DFT results

- BaRuIrAs2, (100) film, about 8 Å thick, with Co for the outermost Ru: PBEsol ⟨dNN⟩ 2.539 Å, distance between the outermost atomic planes 7.260 Å, substituent–host nearest-neighbor distance in the film 2.271 Å
- Ag2BaGa4Pd [#166], (10-10) surface, 5.1-Å-thick slab: r²SCAN ⟨dNN⟩ 2.676 Å, film thickness measured between the outermost atomic centers 4.853 Å, shortest interatomic distance d_min 2.463 Å
- IrNi2Zn3Zr3 [#189], (10-10) surface, 6.1-Å-thick slab: r²SCAN ⟨dNN⟩ 2.535 Å, film thickness measured between the outermost atomic centers 4.487 Å, shortest interatomic distance d_min 2.446 Å
- Ni3Sc2Zn [#194], (10-10) surface, 4.3-Å-thick slab: r²SCAN ⟨dNN⟩ 2.435 Å, film thickness measured between the outermost atomic centers 3.127 Å, shortest interatomic distance d_min 2.288 Å
- Li3NbO4 [Pmn21], (110) surface, 8.5 Å film: HSE06 ⟨dNN⟩ 1.863 Å, film thickness measured between the outermost atomic centers 7.538 Å, shortest interatomic distance d_min 1.820 Å
- Cl6KRb2Rh [#164], (11-20) surface, 10.5-Å-thick slab: HSE06 ⟨dNN⟩ 2.598 Å, film thickness measured between the outermost atomic centers 10.33 Å, shortest interatomic distance d_min 2.343 Å
- Fe6Co [I4/mmm], (110) surface, 4.0 Å film: r²SCAN ⟨dNN⟩ 2.390 Å, film thickness measured between the outermost atomic centers 2.024 Å, shortest interatomic distance d_min 2.348 Å
- Cs2F4O2Te [#12], (010) surface, 9.4-Å-thick slab: HSE06 ⟨dNN⟩ 2.133 Å, film thickness measured between the outermost atomic centers 8.954 Å, shortest interatomic distance d_min 1.798 Å
- ordered Y2Si0.5Ge0.5S [#119], (100) surface, 11.3-Å-thick slab: r²SCAN ⟨dNN⟩ 2.807 Å, film thickness measured between the outermost atomic centers 8.814 Å, shortest interatomic distance d_min 2.757 Å
- RhSb2 [P21/c], (001) surface, 6.0 Å film: r²SCAN ⟨dNN⟩ 2.580 Å, film thickness measured between the outermost atomic centers 3.627 Å, shortest interatomic distance d_min 2.549 Å
- CdHgZn3Te5 [R3m], (11-20) surface, 4.4 Å film: HSE06 ⟨dNN⟩ 2.635 Å, film thickness measured between the outermost atomic centers 2.992 Å, shortest interatomic distance d_min 2.578 Å
- PdPt4Zr [#63], (010) surface, 5.9-Å-thick slab: r²SCAN ⟨dNN⟩ 2.755 Å, film thickness measured between the outermost atomic centers 3.996 Å, shortest interatomic distance d_min 2.735 Å
- SrCl4 [P-1], (100) surface, 5.1 Å film: r²SCAN ⟨dNN⟩ 2.476 Å, film thickness measured between the outermost atomic centers 3.658 Å, shortest interatomic distance d_min 2.082 Å
- Co9Ta2W, (0001)-oriented slab, parent-cubic {111} orientation, thickness of about 12 Å, with replacement of the outermost cobalt by iridium: PBEsol ⟨dNN⟩ 2.498 Å, distance between the outermost atomic planes 10.56 Å, substituent–host nearest-neighbor distance in the film 2.529 Å
- RuPtO4 [P21/c], (010) surface, 9.0 Å film: r²SCAN ⟨dNN⟩ 1.926 Å, film thickness measured between the outermost atomic centers 8.753 Å, shortest interatomic distance d_min 1.848 Å
- TiWSi4 [C2/m], (100) surface, 13.6 Å film: r²SCAN ⟨dNN⟩ 2.499 Å, film thickness measured between the outermost atomic centers 12.27 Å, shortest interatomic distance d_min 2.367 Å
- IrSrTi [#129], (100) surface, 4.3-Å-thick slab: r²SCAN ⟨dNN⟩ 2.617 Å, film thickness measured between the outermost atomic centers 2.662 Å, shortest interatomic distance d_min 2.380 Å
- Mg3Pt7, (100)-oriented slab, parent-cubic {110} orientation, thickness of about 14 Å, with replacement of the outermost magnesium by cadmium: PBEsol ⟨dNN⟩ 2.696 Å, distance between the outermost atomic planes 12.85 Å, substituent–host nearest-neighbor distance in the film 2.789 Å
- FeB-type zirconium monogermanide, (001) surface, 13.4-Å-thick slab: r²SCAN ⟨dNN⟩ 2.719 Å, film thickness measured between the outermost atomic centers 11.93 Å, shortest interatomic distance d_min 2.658 Å
- CHf2N4 [#164], (10-11) surface, 11.3-Å-thick slab: HSE06 ⟨dNN⟩ 1.708 Å, film thickness measured between the outermost atomic centers 10.11 Å, shortest interatomic distance d_min 1.218 Å
- PdZn3 [#139], (100) surface, 3.7-Å-thick slab: r²SCAN ⟨dNN⟩ 2.593 Å, film thickness measured between the outermost atomic centers 2.001 Å, shortest interatomic distance d_min 2.514 Å
- NbPtSi [Pnma], (001) surface, 14.7 Å film: r²SCAN ⟨dNN⟩ 2.493 Å, film thickness measured between the outermost atomic centers 13.31 Å, shortest interatomic distance d_min 2.374 Å
- Ti3Nb2C2N3 [I4/mmm], (110) surface, 8.6 Å film: r²SCAN ⟨dNN⟩ 2.086 Å, film thickness measured between the outermost atomic centers 6.706 Å, shortest interatomic distance d_min 1.983 Å
- rubidium aluminate [#122], (110) surface, 11.9-Å-thick slab: HSE06 ⟨dNN⟩ 2.006 Å, film thickness measured between the outermost atomic centers 10.99 Å, shortest interatomic distance d_min 1.661 Å